transition-state theory on optB88-vdW//r²SCAN+rVV10 run on amorphous SiO2 surface bearing 4.1 OH groups per nm², reaction O-H* + Ru(chd)(CO)3 → O-Ru(CO)3(chd·H)* (Ru(chd)(CO)3 = tricarbonyl(1,3-cyclohexadiene)ruthenium) at a full inhibitor layer of acetic acid (bound by AcOH + OH* → C2H3O2* + H2O; 3.4 per nm²), less one molecule per cell,, A = 1.45 nm², P = 10 Pa (remark: not checked against measurements; an unconfirmed saddle; one patch of a glass that a learned potential made; the slab has a lower form; with estimated vibrations) finished: log10 of the rate constant of the reaction from the adsorbed state in s⁻¹ (250 °C) = 0.0
transition-state theory on rev-vdW-DF2//r²SCAN+rVV10 run on amorphous HfO2 with 6.7 OH per nm², reaction C5H13O2Si* + H2O → C5H14O3Si + H* at a full inhibitor layer of trimethoxy(propyl)silane (bound by Si(nPr)(OMe)3 + H* → SiC5H13O2* + CH4O; 2.5 per nm²), 1.19 nm² cell, gas at 10 Pa (remark: r2SCAN+rVV10 missed its lab check on layers' densities and losses; a higher saddle may lie on the way; one patch of a glass that a learned potential made; with estimated vibrations) finished: log10 of the rate constant of the reaction from the adsorbed state in s⁻¹ (250 °C) = -0.7
transition-state theory on optB88-vdW//r²SCAN+rVV10 run on clean Ru(0001) surface, reaction [C5H6O2]H* + Ru(EtCp)2 → [C5H6O2]Ru(EtCp)* + EtCpH (Ru(EtCp)2 = bis(ethylcyclopentadienyl)ruthenium) at a full inhibitor layer of acetylacetone (enol) (bound by Hacac → C5H7O2* + ½ H2; 2.5 per nm²), A = 1.57 nm², P = 10 Pa (remark: not checked against measurements; with estimated vibrations) finished: log10 of the rate constant of the reaction from the adsorbed state in s⁻¹ (250 °C) = -10.0
transition-state theory on ωB97M-V//r²SCAN+rVV10 run on a-Si3N4 with an areal density of 4.3 per nm² for NH2 and 4.3 per nm² for NH, reaction [C7H5O2]* + Ru(tmm)(CO)3 → [C7H5O2]Ru(tmm)(CO)2* + CO (Ru(tmm)(CO)3 = tricarbonyl(trimethylenemethane)ruthenium) at a full inhibitor layer of benzoic acid (bound by PhCOOH + NH2* → C7H5O2* + NH3; 4.3 per nm²), A = 1.16 nm², P = 10 Pa (remark: not checked against measurements; from a constrained structure, not a true saddle; its edge-sharing tetrahedra may be unusually reactive; one patch of a glass that a learned potential made; the slab has a lower form; with estimated vibrations) finished: log10 of the rate constant of the reaction from the adsorbed state in s⁻¹ (250 °C) = -38.4